First-principles data

Q: What does LAK on r²SCAN geometries give for an O atom (bonded to 1 In, 1 Ga and 1 Zn; 2.85 Å from the defect) at interstitial H (charge +1; as a hydroxyl; nearest metals Zn at 2.3 Å, Ga at 2.5 Å, In at 2.7 Å, Zn at 2.8 Å and Ga at 3.0 Å) in amorphous In-Ga-Zn oxide (In:Ga:Zn = 1:2:1) (remark: such values missed their lab check; a learned potential made the glass; includes a lasting rearrangement of the glass)?
A: The ¹⁷O quadrupole coupling C_Q (eQV_zz/h) is 5.06 MHz.

Q: What does r2SCAN give for an O atom (bonded to 1 In, 1 Ga and 1 Zn; to 2 In, 1 Ga and 1 Zn without the defect; 2.82 Å from the defect) at an O vacancy holding two H (charge 0; as two H on metals; the missing O was bonded to 2 In and 1 Ga; nearest metals Ga at 1.8 Å, In at 2.3 Å, In at 2.4 Å, Ga at 3.2 Å and Ga at 3.4 Å) in amorphous InGaZnO4 of low density (5.24 g/cm³) (remark: such values missed their lab check; a learned potential made the glass)?
A: The ¹⁷O quadrupole coupling C_Q (eQV_zz/h) is -3.05 MHz and the EFG asymmetry parameter η is 0.54.

Task: estimate the HSE06 on r²SCAN geometries result for an O atom (bonded to 2 In and 1 Ga; 3.29 Å from the defect) at an O vacancy (charge 0; the missing O was bonded to 3 In; nearest metals In at 1.8 Å, In at 2.0 Å, In at 2.0 Å, Ga at 3.2 Å and In at 3.6 Å) in amorphous ternary oxide containing indium and gallium in a mole ratio of 1 to 1 (remark: such values missed their lab check; a learned potential made the glass).
Answer: ¹⁷O quadrupole coupling C_Q (eQV_zz/h) 3.91 MHz

Q: What does LAK on r²SCAN geometries give for an O atom (bonded to 4 In; 3.90 Å from the defect) at interstitial H (charge +1; as a hydroxyl; nearest metals In at 2.6 Å, In at 2.6 Å, In at 3.0 Å, In at 3.1 Å and In at 3.2 Å) in amorphous 10:1:1 indium-gallium-zinc oxide (remark: such values missed their lab check; a learned potential made the glass; includes a lasting rearrangement of the glass)?
A: The ¹⁷O quadrupole coupling C_Q (eQV_zz/h) is -3.64 MHz.

Task: estimate the LAK on r²SCAN geometries result for an O atom (bonded to 3 Ga; 2.82 Å from the defect) at an O vacancy holding one H (charge -1; as H on metal; the missing O was bonded to 4 Ga; nearest metals Ga at 1.2 Å, Ga at 1.5 Å, Ga at 3.2 Å, Ga at 3.4 Å and Ga at 3.4 Å) in a-Ga2O3 (remark: such values missed their lab check; a learned potential made the glass; metals trap two of the electrons, and in HSE06 such forms are almost never as stable as charge +1).
Answer: ¹⁷O quadrupole coupling C_Q (eQV_zz/h) 5.29 MHz

Q: What does LAK on r²SCAN geometries give for an O atom (bonded to 2 In and 2 Zn; 3.21 Å from the defect) at interstitial H (charge +1; as a hydroxyl; nearest metals Ga at 2.4 Å, In at 2.5 Å, Zn at 2.6 Å, In at 2.6 Å and Zn at 3.0 Å) in amorphous In-Ga-Zn oxide (In:Ga:Zn = 2:1:1) (remark: such values missed their lab check; a learned potential made the glass)?
A: The ¹⁷O quadrupole coupling C_Q (eQV_zz/h) is 0.96 MHz.

Q: What does HSE06 on r²SCAN geometries give for an O atom (bonded to 2 In and 2 Zn; 3.70 Å from the defect) at an O vacancy holding one H (charge +1; as H on metal; the missing O was bonded to 3 In and 1 Zn; nearest metals In at 1.9 Å, Zn at 2.0 Å, In at 2.5 Å, In at 3.1 Å and Zn at 3.5 Å) in amorphous In-Ga-Zn oxide (In:Ga:Zn = 4:2:3) (remark: such values missed their lab check; a learned potential made the glass; the sign means little, as η is near 1)?
A: The ¹⁷O quadrupole coupling C_Q (eQV_zz/h) is -2.82 MHz.

Task: estimate the LAK on r²SCAN geometries result for an O atom (bonded to 1 In and 3 Zn; 2.60 Å from the defect) at interstitial H (charge -1; as H on metal; nearest metals Zn at 1.7 Å, Zn at 1.8 Å, In at 2.1 Å, Zn at 3.1 Å and Zn at 3.7 Å) in amorphous ternary oxide containing indium and zinc in a mole ratio of 1 to 2 (remark: such values missed their lab check; a learned potential made the glass; usually not the lowest form at this charge).
Answer: ¹⁷O quadrupole coupling C_Q (eQV_zz/h) -2.72 MHz

Task: estimate the r2SCAN result for an O atom (bonded to 3 In and 1 Zn; 2.77 Å from the defect) at interstitial H (charge -1; as H on metal; nearest metals In at 1.8 Å, In at 2.0 Å, In at 2.9 Å, In at 2.9 Å and In at 3.0 Å) in amorphous ternary oxide containing indium and zinc in a mole ratio of 1 to 1 (remark: such values missed their lab check; a learned potential made the glass; usually not the lowest form at this charge; the sign means little, as η is near 1).
Answer: ¹⁷O quadrupole coupling C_Q (eQV_zz/h) 2.98 MHz and EFG asymmetry parameter η 0.91